First-principles data

monoclinic ordered InSb₀.₇₅P₀.₂₅ [No. 8], +2% uniaxial strain parallel to [001]
functional: SevenNet-l3i5 (machine-learned potential)
energy relative to the unstrained cell: 1.853 meV/atom
uniaxial stress, positive in tension: 0.894 GPa

tetragonal ordered Cd₀.₂₅Hg₀.₇₅Te [No. 121], +6.75% [001]/[110] shear strain
functional: PBEsol+D3(BJ)
energy relative to the unstrained cell: 9.214 meV/atom
shear stress: 1.319 GPa

AlPO4 [P21], -1.2% biaxial strain in the (001) plane
functional: SOGGA
energy relative to the unstrained cell: 0.787 meV/atom
mean in-plane stress, positive in tension: -0.350 GPa

tetragonal Ga₂InN₃ [No. 119], +1.5% uniaxial strain parallel to [001]
functional: SCAN+rVV10
energy relative to the unstrained cell: 1.139 meV/atom
uniaxial stress, positive in tension: 2.215 GPa

SnSi2Ge3 [I-4m2], +1% uniaxial strain along [001]
functional: r2SCAN-L
energy relative to the unstrained cell: -0.773 meV/atom
uniaxial stress, positive in tension: 0.827 GPa

3R-WS₂, +1.2% uniaxial strain parallel to [11̄00]
functional: GFN1-xTB (tight binding)
remark: doubtful: it relaxed to a cell whose proportions differ from the given one's by over 8%
energy relative to the unstrained cell: 1.462 meV/atom
uniaxial stress, positive in tension: 2.261 GPa

orthorhombic AtCl₃ [No. 36], +1.8% [100]/[001] shear strain
functional: PET-MAD-S 1.6+D3(BJ) (machine-learned potential)
remark: doubtful: it relaxed to a cell whose proportions differ from the given one's by over 8%
energy relative to the unstrained cell: 0.130 meV/atom
shear stress: 0.063 GPa

In4N2PAs [I-4], -1.5% biaxial strain in the (001) plane
functional: r2SCAN
energy relative to the unstrained cell: 3.082 meV/atom
mean in-plane stress, positive in tension: -1.622 GPa

Mg3Zn4O7 [R3m], +3% biaxial strain in the (0001) plane, other dimensions held
functional: PBEsol
energy relative to the unstrained cell: 19.81 meV/atom
mean in-plane stress, positive in tension: 8.419 GPa

trigonal Ga₃In₃P₄Sb₂ [No. 156], +4.5% [112̄0]/[11̄00] shear strain
functional: PET-OMat-S (machine-learned potential)
energy relative to the unstrained cell: 4.781 meV/atom
shear stress: 1.272 GPa

orthorhombic ordered Si₀.₅Ge₀.₅ [No. 51], under biaxial strain of +3% in the (010) plane
functional: Tersoff (force field)
energy relative to the unstrained cell: 21.44 meV/atom
mean in-plane stress, positive in tension: 5.123 GPa

Pb2Cd2SSe3 [Pm], +3.6% shear strain between [001] and [010]
functional: PBEsol
energy relative to the unstrained cell: 2.342 meV/atom
shear stress: 0.846 GPa

alpha-GaAgO₂ [No. 166], -1% uniaxial strain parallel to [0001]
functional: r2SCAN+D4
energy relative to the unstrained cell: 1.780 meV/atom
uniaxial stress, positive in tension: -4.396 GPa

GaAlAs2 [P3m1], +1.5% biaxial strain in the (0001) plane, other dimensions held
functional: SCAN
energy relative to the unstrained cell: 5.837 meV/atom
mean in-plane stress, positive in tension: 2.690 GPa

cubic CaSiO₃ perovskite, under biaxial strain of +4.5% in the (110) plane
functional: PBEsol
energy relative to the unstrained cell: 55.62 meV/atom
mean in-plane stress, positive in tension: 20.05 GPa

In4P2AsSb [P3m1], -3% biaxial strain in the (0001) plane
functional: LDA
energy relative to the unstrained cell: 20.12 meV/atom
mean in-plane stress, positive in tension: -3.986 GPa

monoclinic AlGaS₂Se [No. 8], under biaxial strain of +1% in the (100) plane
functional: LDA
energy relative to the unstrained cell: 1.314 meV/atom
mean in-plane stress, positive in tension: 0.956 GPa

monoclinic ordered Sr₀.₅Ca₀.₅YAu₂Zn₂ [No. 12], under biaxial strain of -2.4% in the (001) plane
functional: PBEsol
energy relative to the unstrained cell: 7.725 meV/atom
mean in-plane stress, positive in tension: -2.416 GPa

monoclinic Sn₂CdPbTe₄ [No. 10], uniaxial [001] strain of -2.4%, laterally clamped
functional: LDA
energy relative to the unstrained cell: 4.834 meV/atom
uniaxial stress, positive in tension: -2.088 GPa

tetragonal PbGeTe₄ [No. 97], +1% biaxial (001) strain at constant perpendicular cell length
functional: MACE-MPA-0 (machine-learned potential)
energy relative to the unstrained cell: 1.796 meV/atom
mean in-plane stress, positive in tension: 0.896 GPa

rhombohedral MgPb₃Se₂Te₂ [No. 160], under biaxial strain of -1% in the (101̄0) plane
functional: LDA
energy relative to the unstrained cell: 1.526 meV/atom
mean in-plane stress, positive in tension: -0.851 GPa

Mg4Zn2S4TeSe [Cm], +4.5% shear strain between [001] and [010]
functional: PBEsol
energy relative to the unstrained cell: 2.340 meV/atom
shear stress: 0.710 GPa

rhombohedral Pt₃Ru₂ [No. 166], under biaxial strain of +0.8% in the (0001) plane
functional: PET-OMat-S (machine-learned potential)
energy relative to the unstrained cell: 2.920 meV/atom
mean in-plane stress, positive in tension: 3.862 GPa

3R-AlAgO₂, under biaxial strain of -0.8% in the (0001) plane
functional: r2SCAN
energy relative to the unstrained cell: 1.933 meV/atom
mean in-plane stress, positive in tension: -3.279 GPa